Calculated properties

InCdSbSe (112̄0) surface (R3m), t_film = 6.7 Å; HSE06; calculated smallest direct gap: 1.686 eV
GaInNAs (0 1 0) surface (Cm), t_film = 9.2 Å; HSE06; ionization energy: 4.7 eV
InScTe₃ (Cc), Mn_{Sc}, site fraction 1/6; r²SCAN+rVV10; substitution energy: 2.8 eV
SnPt₂Y₂ (P4/mbm), Fe_{Pt}, site fraction 1/12; r2SCAN (remark: doubtful: it includes the strain energy of another functional's geometry); substitution energy: 3.8 eV
Al₃Nb₅, (101) film, ca. 11 Å thick; PBEsol; lattice constant a: 10.35 Å; lattice constant b: 11.51 Å; mean distance to the nearest neighbour: 2.660 Å; height between the outermost atoms: 9.539 Å
hafnium tungstate (HfW₂O₈) (P3̄m1), sheet, 1L; HSE06+D3; ionization energy: 10.2 eV
AgAuTe (C2/m), (001) surface, 22.2 Å film; PET-OMat-S (machine-learned potential); surface energy: 0.2 J/m²
IrTaCa (P4/nmm); PBEsol; calculated band gap: 0.0 eV
CuNi (0 0 1) surface (I4₁/amd), t_film = 12.2 Å; r2SCAN; density of states within about 0.2 eV of the Fermi level: 1.013 states/eV per atom; spin polarisation near the Fermi level: -61.14 %; largest spin moment on one atom: 0.696 μB
YAgSe2 (P-3m1); PBEsol; electron effective mass: 0.42 electron masses
iron disilicide (FeSi₂) (P4/mmm); LDA; density of states within about 0.4 eV of the Fermi level: 0.414 states/eV per atom
zinc(II) bromide (ZnBr₂) (I4̄2d), Ga_{Zn}, site fraction 1/10; r2SCAN; net spin moment of the cell: 1 μB; largest spin moment on one atom: 0.333 μB
Al₇La₂Mg (P4̄m2), Ga_{Al} (site 1 of 5), site fraction 1/28; SOGGA; density of states within about 0.4 eV of the Fermi level: 0.452 states/eV per atom
HfPd14Al (P4/mmm); r²SCAN+SOC; density of states within about 0.4 eV of the Fermi level: 0.903 states/eV per atom
Bi₂Sn₄Cu₅Au (P3m1), Sb_{Bi} (next to 6 Cu), site fraction 1/6; r2SCAN; density of states within about 0.4 eV of the Fermi level: 0.383 states/eV per atom
NiHfSc (0 0 1) surface (Pnma), t_film = 3.8 Å; PET-OMat-S (machine-learned potential); surface energy: 1.4 J/m²